Calculated properties

1. TaHf2S2Se4 (P3m1, No. 156): rVV10 lowest optical phonon frequency at Γ (imaginary shown as negative) 19.43 cm⁻¹
2. Ni2SiO4 (Fd-3m, No. 227), -1.6% biaxial strain in the (110) plane: HSE06 lowest optical phonon frequency at Γ (imaginary shown as negative) 165.5 cm⁻¹
3. Y2Sc3N5 (R3m, No. 160): r²SCAN lowest optical phonon frequency at Γ (imaginary shown as negative) 46.99 cm⁻¹, average electronic part of the relative permittivity 6.083, isotropically averaged refractive index n(λ → ∞) 2.466, signed birefringence (n_ε − n_ω) -0.016
4. Ir2MnAl (P4/mmm, No. 123): PBEsol lowest optical phonon frequency at Γ (imaginary shown as negative) 110.4 cm⁻¹